Calculated properties

clean GaAs(001)-c(4×4)α, neutral Sb atom on As's site, 1.28 nm² cell | r2SCAN+rVV10 (remark: this method missed its lab check) | segregation energy from the eighth atomic layer to the sixth atomic layer (negative if favourable) 0.01 eV
α phase of the clean GaAs(001)-c(4×4) surface, neutral P atom on As's site, lateral cell area of 1.28 nm² | HSE06-D3(BJ)//r2SCAN+rVV10 (remark: r2SCAN+rVV10 missed its lab check) | segregation energy from the eighth atomic layer to the sixth atomic layer (negative if favourable) 0.01 eV
α phase of the clean GaAs(001)-c(4×4) surface, neutral C atom on As's site, lateral cell area of 1.28 nm² | rev-vdW-DF2//r2SCAN+rVV10 (remark: r2SCAN+rVV10 missed its lab check; may include the trapping of the dopant's carrier) | segregation energy from the eighth atomic layer to the sixth atomic layer (negative if favourable) 0.01 eV